Calculated properties

## TiMoS2Te2 (P3m1)
DFT (LDA) results
density of states within about 0.2 eV of the Fermi level: 0.408 states/eV per atom

## Sn4AuCo (P4/mmm)
hybrid DFT (HSE06) results
density of states within about 0.2 eV of the Fermi level: 0.383 states/eV per atom

## PbGeSi4 (P3m1)
DFT (r2SCAN) results
density of states within about 0.2 eV of the Fermi level: 0.073 states/eV per atom

## YAu (Cmcm), on the lattice of YPd
hybrid DFT (HSE06) results
density of states within about 0.2 eV of the Fermi level: 0.595 states/eV per atom
mean Fermi velocity: 4.484 10⁵ m/s

## CuLaAs (P-6m2)
vdW-DF-C09 results
density of states within about 0.2 eV of the Fermi level: 0.876 states/eV per atom
mean Fermi velocity: 2.766 10⁵ m/s

## Co4NbSc (F-43m)
vdW-DF-cx results
density of states within about 0.2 eV of the Fermi level: 1.284 states/eV per atom

## hcp Ir, (11-20) plane strained biaxially by +3.6%
hybrid DFT (HSE06) results
density of states within about 0.2 eV of the Fermi level: 1.020 states/eV per atom
mean Fermi velocity: 6.226 10⁵ m/s
energy relative to the unstrained cell: 81.31 meV/atom
mean in-plane stress, positive in tension: 24.14 GPa

## Ni5Ta (Cmmm)
DFT (PBEsol) results
density of states within about 0.2 eV of the Fermi level: 0.803 states/eV per atom